GGA-PBEsol gives NbN on nitride planes Al·Al·Al·Al·Al·Al·Al·In·Al·Al·Al·Al on GaN at −0.3% strain (remark: planes in order from the GaN) a ns of 11.5 10¹²/cm², a smallest buckling of any nitride plane of 0.57 Å, a depth of the electron gas of 13.4 Å and a subband spacing of 0.321 eV.
LDA predicts that the TiC/AlN/GaN heterostructure under −0.4% strain with a 14-monolayer barrier and In in plane 2 of the channel (remark: planes in order from the GaN) has a ns of 26.9 10¹²/cm², a mean barrier height ⟨ΦB⟩ of 2.25 eV, a smallest buckling of any nitride plane of 0.55 Å, a depth of the electron gas of 3.43 Å and a subband spacing of 0.893 eV.